At the HSE06 level, a neutral Se self-interstitial in Ge$_4$SSe$_3$ (Pm) (32-atom cell, from the pure elements) (remark: doubtful: it includes the strain energy of another functional's geometry) shows a formation energy of 1.5 eV.

According to PET-OMat-S (machine-learned potential), V$_4$Co$_5$Pd (Cm) has a polycrystalline shear modulus in the Voigt-Reuss-Hill approximation of 61.64 GPa, a polycrystalline Young's modulus (Hill) of 167.4 GPa, a highest phonon frequency at q = 0 for the cell used in the calculation of 298.2 cm^-1, a V$_2$Co$_3$–V$_2$Pd$_3$ mixing energy (Cmcm endmembers as reference) of 35.48 meV/atom, a polycrystalline Poisson's ratio ν (Hill average) of 0.358 and a longitudinal acoustic velocity (polycrystalline average) of 5.774 km/s.

At the LDA level, Pb substituting for Mo in β-MoGe2 (I4/mmm) (20% Pb) shows a DOS within ~0.4 eV of E$_F$ of 0.420 states/eV per atom.

At the mTASK level, K2NiF4-type Sr$_2$HfO$_4$ shows a calculated bandgap energy of 5.3 eV.